Computed values

* Ba2SnTe3 [C2/c, No. 15], (001) biaxial strain, ε = -0.75%: r2SCAN-L calculated smallest valence-to-conduction band gap at the same k-point 1.991 eV
* LuTaO4 [I41/a, No. 88], under an applied pressure of 20 GPa: MS-PBEl calculated smallest valence-to-conduction band gap at the same k-point 4.534 eV
* BaAu2F12 [P-4m2, No. 115]: rev-vdW-DF2 calculated smallest valence-to-conduction band gap at the same k-point 1.768 eV
* HgZn6S7 [R3m, No. 160]: DFT-HSE06 calculated smallest valence-to-conduction band gap at the same k-point 2.030 eV
* CdPb4Se5 [I4/mmm, No. 139], (110) in-plane biaxial strain of +2%, no out-of-plane cell relaxation: DFT-r2SCAN calculated smallest valence-to-conduction band gap at the same k-point 1.043 eV
* scheelite-type BaWO4 [I41/a, No. 88], starting from the I41/a structure: r2SCAN50 calculated smallest valence-to-conduction band gap at the same k-point 9.549 eV
* Kr [Fm-3m, No. 225], under an applied pressure of 8 GPa: LDA+SOC calculated smallest valence-to-conduction band gap at the same k-point 6.963 eV; vs experiment: Kr (solid, Fm-3m) at ambient pressure: band gap = 11.6 eV (single crystal)
* Ba4Hf3O10 [I4/mmm, No. 139]: B1WC calculated smallest valence-to-conduction band gap at the same k-point 5.125 eV
* ScBi3Sb2Te9 [P3m1], +0.5% uniaxial strain along [11-20]: r2SCAN+D3(BJ) calculated smallest valence-to-conduction band gap at the same k-point 0.521 eV
* Zn3Hg5S8 [Pm, No. 6]: revPBE0 calculated smallest valence-to-conduction band gap at the same k-point 1.930 eV
* C2N2Te3 [Pnma, No. 62]: HSEsol calculated smallest valence-to-conduction band gap at the same k-point 2.265 eV
* Cu3AgTiTe4 [I222], -1.6% biaxial strain in the (001) plane: DFT-HSE06 calculated smallest valence-to-conduction band gap at the same k-point 1.750 eV